Calculated properties

formula	symmetry	case	theory	remark	surface energy σ [J m⁻²]
RuAl	Pm-3m	(6 5 -1) surface, unreconstructed, vicinal to (110)	RPBE on rescaled PBEsol geometries	not checked against measurements	2.20